According to MACE-MPA-0 (machine-learned potential), Bi6Mg4O13 (Amm2) has a lowest zone-center optical phonon frequency (negative if imaginary) of 31.77 cm-1. At the LDA level, CaF2-type platinum dialuminide shows a lowest zone-center optical phonon frequency (negative if imaginary) of 243.2 cm-1. According to LDA (VWN), Y3MgN (Pm-3m) (+3% biaxial strain in the (001) plane) (remark: doubtful: the average over energy may be far from the value at the Fermi level itself, and can even change the other way) has an electronic density of states near the Fermi level (within about 0.2 eV) of 0.991 states/eV per atom. According to PBEsol, FeRbSe2 (I-4m2) (remark: not the ground state) has a density of 5.040 g/cm^3, an average nearest-neighbor distance of 2.557 Å, a cell parameter a of 3.923 Å, a lattice constant c of 12.81 Å and an average nearest-neighbor distance at the 4-coordinate Fe site of 2.250 Å.